Simulation summary

Experiment gives Na2S4SnZn (I-4) a band gap of 3.1 eV (tetragonal).
Q: What does DFT-HSE06 give for tetragonal Na2S4SnZn?
A: The calculated E_g (direct) is 3.13 eV.

Task: estimate the r2SCAN+rVV10 result for BCdLiSe3 (Cc).
Answer: theoretical density 4.46 g/cm³ and cohesive energy of the solid 3.52 eV per atom

Task: estimate the DFT-PBEsol result for NaPo (P6_3/mmc).
Answer: logarithmically averaged phonon energy ħω_log 3.9 meV, London magnetic penetration depth of the defect-free crystal 53 nm, intrinsic coherence length ξ_0 510 nm, relative spread of the superconducting gap Δ_k across the Fermi surface 96 % and twice the first moment of the Eliashberg function α²F(ω) 34 meV²

Q: What does DFT-r2SCAN give for BaGe2O7Zn2 (Cmcm)?
A: The calculated E_g (direct) is 3.48 eV.

Q: What does the Bethe-Salpeter equation (on r2SCAN's bands, from G0W0's gap) give for O2RbY (R-3m)?
A: The calculated first bright exciton energy (based on the G0W0 gap) is 5.55 eV.

Task: estimate the DFT-r2SCAN result for Bi2OsZr6 (P-62m).
Answer: theoretical density 9.39 g/cm³, energy relative to the most stable decomposition products -21 meV per atom, cohesive energy of the solid 5.65 eV per atom and density of states at the Fermi energy 0.82 per eV per atom

Q: What does DFT-r2SCAN give for PdY3 (Pnma)?
A: The flat-surface solar absorptance is 44 %, the localized surface plasmon resonance quality factor −ε_1/ε_2 at 633 nm is 0.20, the reflectivity at 633 nm is 56 %, the daylight transmittance at a film thickness of 10 nm is 29 %, the reflectivity difference ΔR between polarisations at λ = 633 nm is 13 points and the middle principal plasma frequency normalised by the highest is 0.93.

Task: estimate the DFT-HSE06 result for KSeO2Cl (P21/m).
Answer: calculated bandgap 2.97 eV

Q: What does r2SCAN+rVV10 give for Pb4HgTe5 (R-3m)?
A: The net magnetization is 0.00 μB/atom.

Task: estimate the DFT-r2SCAN result for BBa3O3P (P6_3/mmc).
Answer: E_form -2.50 eV per atom

Q: What does r2SCAN+rVV10 give for Rb3H2(OH) (P2/m)?
A: The E_form is -0.77 eV per atom.

Q: What does r2SCAN+rVV10 with independent particles and HSE06's gap give for RbNbO2Cl2 (P21/m) (gap: HSE06, wavelength: 589, thickness: 500)?
A: The ion-clamped dielectric constant within the independent-particle approximation (IPA) is 3.67.

Q: What does DFT-r2SCAN give for LiGeI3 (Cm)?
A: The volume is 34.1 A^3/atom.

Task: estimate the DFT-r2SCAN result for BiBr6Li3 (R3).
Answer: max. k_t² 0.3 %, maximum longitudinal piezoelectric strain coefficient 3.5 pC/N, largest e_33 over all crystal orientations 0.14 C/m², maximum longitudinal piezoelectric voltage coefficient 28.2 mV m/N, hydrostatic piezoelectric coefficient d_h 9.2 pC/N and highest piezoelectric charge constant in shear 8.3 pC/N

Task: estimate the DFT-PBEsol result for SSe2Ti2 (Immm) (wavelength: 633, thickness: 200).
Answer: C* (CIE L*C*h) 5, flat-surface solar absorptance 53 %, daylight transmittance at a film thickness of 200 nm 0.0 %, energy width of the hyperbolic regime 0.00 eV and reflectivity difference ΔR between polarisations at λ = 633 nm 6 points

Task: estimate the DFT-HSE06 result for Mg2PbP2 (P63/mmc).
Answer: calculated bandgap 0.75 eV